Simulation summary

r2SCAN+rVV10 predicts that a 2D form of ZnS₂C₂O₆F₆ in R-3, no. 148 (2 monolayers) has an ionization potential of 8.2 eV. GAM predicts that K₂Li₂ThS₄(010) in C2/m, no. 12 (4.1-Å-thick slab) has an ionization potential of 4.7 eV. DFT (PBEsol) predicts that CsHg₂GaTe₄(001) in I222, no. 23 (18.9-Å-thick slab) has an ionization potential of 5.3 eV. r2SCAN+D3(BJ)-ATM gives a neutral O-site vacancy (V_O) (next to 2 Pt and 1 Sn) in a sheet of SnPtO₄ (periodic cell with 36 atoms) (remark: doubtful) an ionization potential of 7.5 eV. HSE06 hybrid DFT gives PdTl₂F₆(110) in Fm-3m, no. 225 (9.0-Å-thick slab) an ionization potential of 8.5 eV. r2SCAN meta-GGA predicts that MgCdSSe(11-20) in P3m1, no. 156 (8.3-Å-thick slab) has an ionization potential of 6.5 eV. BEEF-vdW predicts that ScGaN₂(010) in C2/m, no. 12 (7.7-Å-thick slab) (remark: doubtful: the cell's symmetry or starting geometry may have kept it from a lower structure) has an ionization potential of 4.4 eV. r2SCAN meta-GGA gives CdZn₄Se₄Te(010) in Imm2, no. 44 (8.2-Å-thick slab) an ionization potential of 5.2 eV. DFT (PBEsol) gives the (100) surface of Hg3Zn2Te5 in I-4m2 (4.5 Å film) an ionization potential of 5.0 eV. PBEsol+D3 gives Na₅HCl₄(11-20) in R-3m, no. 166 (3.9-Å-thick slab) an ionization potential of 4.8 eV. DFT-LDA gives the (100) surface of Al5P2As3 in C2 (13.3 Å film) an ionization potential of 5.0 eV. HISS+SOC gives a 2D form of HfPt₂S₂Se₄ in C2/m, no. 12 (1-layer) an ionization potential of 6.2 eV. r2SCAN meta-GGA gives Ti substituting for In in a sheet of InSbSe3 (1 in 4) (remark: doubtful) an ionization potential of 5.1 eV. HSE06+D3 gives a 2D form of AgGaP₂Se₆ in P-31c, no. 163 (1-layer) an ionization potential of 6.1 eV. HSEsol predicts that Ga₅NPAs₃(010) in Cm, no. 8 (7.6-Å-thick slab) has an ionization potential of 5.7 eV. DFT (PBEsol) gives the (100) surface of Rb2AgVSe4 in Fddd (4.4 Å film) an ionization potential of 3.8 eV.